At the r2SCAN on r2SCAN+rVV10 geometries level, a surface Ir atom (bonded to 9 Ir, and to O of the adsorbate; level with the adsorbate-free surface's top heavy atom) beside intact adsorbed iPrOH on bare Ir(111) surface (coverage 0.98 per nm²) shows an initial-state Bader charge of Ir (no core hole) of 0.12 e and a q$_{Bader}$(Ir) with the core hole (hole charge included) of -0.04 e.